First-principles data

## surface obtained by adding 13.3 Cl atoms per nm² to bare Al(110), recoil ejection of AlCl from the surface, kick along the outward normal to the group fragment of 1 Al and 1 Cl as a whole with ligands that it shared with its neighbours, which has 6 Al-Al and 1 Cl-Al bonds to the surface and whose Al lies 5.69 Å below the highest atom, 0.90 nm² cell at 0 K
r2SCAN results
mean Al-Al anchoring bond length, pre-kick: 2.76 Å
d(Cl–Al) for the bond to the surface before the kick: 2.23 Å
Al-Cl interatomic distance within the group, before the kick: 2.36 Å
Q_Bader(group) before recoil: -0.54 e
initial Bader charge of the Al recoil atom: 0.31 e
average QTAIM charge of the Al atoms directly bonded to it before the impulse: 0.43 e